Compound	Symmetry	Functional	Result
LaCuAu	P-6m2	r²SCAN	quadrupole coupling size (Cu) 36.6 MHz; highest NQR line (Cu) 18.3 MHz
monoclinic Cl8 Fe2 Li1 Rb1	C2/m	r2SCAN+U+rVV10	formation energy -1.42 eV/atom